Computed values

## arsenic anhydride in Fdd2, V_O^{0} defect (site 3 of 3), 28-atom host supercell
PBE0@PBE results
theoretical max. energy gap near E_F: 3.499 eV
theoretical HOMO-LUMO gap: 3.499 eV

## SnAlZr6 in Pm-3, Ge_Al defect, 1 out of 4
DFT-LDA results
density of states within about 0.4 eV of the Fermi energy: 1.234 states/eV per atom

## AgLaO2 in R-3m, (11-20) face, slab thickness = 5.7 Å
PBE+D3 results
ionisation energy: 3.75 eV

## NiMnO2 in P4/mmm
DFT-LDA results
remark: not the ground state
theoretical bandgap energy: 0.00 eV

## GaAlIn3N2As3 in Cm, (010) face, slab thickness = 3.9 Å
r2SCAN meta-GGA results
ionisation energy: 5.66 eV

## RbCs3F4 in Pm-3m
GGA-PBEsol results
theoretical density: 4.567 g cm⁻³
average nearest-neighbor distance ⟨d_NN⟩: 2.942 Å
a: 5.884 Å
average distance between Rb and its 6 nearest neighbours: 2.942 Å
average distance between Cs and its 6 nearest neighbours: 2.942 Å

## TiZr2N3 in P-3m1, (10-10) face, slab thickness = 8.2 Å
GGA-PBEsol results
theoretical bandgap energy: 0.00 eV

## B1 lithium hydride
GGA-PBEsol results
theoretical max. energy gap near E_F: 2.728 eV
theoretical HOMO-LUMO gap: 2.728 eV

## NbW2Si6 in C2/m
PET-OMAD-S (machine-learned potential) results
volume per atom: 13.7 A^3/atom

## Pd4SiGe3 in I4mm
GGA-PBE results
density of states within about 0.4 eV of the Fermi energy: 0.274 states/eV per atom

## Cs3RbBr2I2 in R-3m, (10-10) surface, 6.0 Å film
PET-MAD-S 1.6 (machine-learned potential) results
specific surface energy: 0.20 J/m^2

## spinel cadmium aluminum selenide, V_Cd^{0} defect, 28-atom host supercell
GGA-PBEsol results
remark: doubtful: the moment doesn't fit the electron count, so bands are partly filled on this k-mesh
net magnetic moment of the simulation cell (spin only): 1.345 μB
highest spin moment of any atom: 0.093 μB

## Sn2GeSTe2 in P3m1
GGA-PBEsol results
ΔH_f: -0.26 eV per atom

## AlIn2As2Sb in Imm2, (010) face, slab thickness = 8.6 Å
MS2 results
remark: doubtful: it includes the strain energy of another functional's geometry
specific surface energy: 0.59 J/m^2

## lead zirconate titanate 50/50 in Pmm2, In_Pb defect, 1 out of 8
GGA-PBEsol results
substitution energy E_sub: 1.13 eV

## TiBeCTe in R3m
GGA-PBE results
remark: doubtful: it includes the strain energy of another functional's geometry
ΔH_f: 0.31 eV per atom